First-principles data

PBEsol run on LiNiO2 [C2/m], (100) surface, 4.7 Å film finished: electron affinity (EA) = 6.48 eV
PBE run on rhombohedral AlIn4N2Sb3 [R3m], (11-20) facet, 4.1 Å thin film finished: electron affinity (EA) = 3.89 eV
PBE+D4 run on Cd2Hg3Se2Te3 [Cm], (010) surface, 4.6 Å film finished: electron affinity (EA) = 3.52 eV
HSE06 run on SrPbZrTiO6 [I-4], (100) surface, 11.4 Å film finished: electron affinity (EA) = 2.74 eV
PBE run on rhombohedral ordered Ga0.5Al1.5O3 [R-3], (11-20) facet, 7.3 Å thin film finished: electron affinity (EA) = 4.20 eV
PBEsol run on chalcopyrite GaCuS2, (110) facet, 9.4 Å thin film finished: electron affinity (EA) = 4.08 eV
LDA run on wurtzite InSb, (11-20) facet, 9.2 Å thin film finished: electron affinity (EA) = 3.79 eV [experimental value: InSb (cubic, F-43m): electron affinity 4.59 eV]
HSE06 run on hafnium oxide HfO2, (001) slab, ~8 Å thick, outermost O replaced by S finished: electron affinity (EA) = 4.65 eV